Ca5Zr3F22 (P21212) was studied in DFT-HSE06, where its computed least direct gap equals 7.78 eV and its computed band gap with spin-orbit coupling equals 7.78 eV. Within DFT-r2SCAN, Ti2BN (Cmcm) is found to have a shear modulus of 164 GPa and a Young's modulus of 401 GPa. GdCu4Hg (F-43m) was studied in DFT-r2SCAN, where its volume equals 15.4 Å³/atom. Within r2SCAN+rVV10, the (101) surface plane of MgHgSn2P4 (I-4) (remark: may be polar) is found to have a surface energy of 0.88 J/m2. The (001) surface of BaMn2P2 (I4/mmm) was studied in DFT-r2SCAN (remark: may be polar), where its surface energy equals 1.31 J/m2. Within DFT-r2SCAN, LaNiAs (P63/mmc) is found to have a density of 7.33 g/cm³, an energy above competing phases of 55 meV/atom, a cohesive energy of 4.99 eV/atom and a states at Fermi level of 0.37 per eV per atom. Within DFT-r2SCAN, Mn3FeAl4 (P4/mmm) is found to have a largest atomic moment of 3.26 μB, a magnetisation of 0.09 T, a size of the spin polarisation at Fermi level of 17 % and a lead of parallel spins over the best other order of -32 meV per magnetic atom. PdZn15Sn16Sb32 (P-4) was studied in HSEsol, where its formation energy equals -0.09 eV/atom.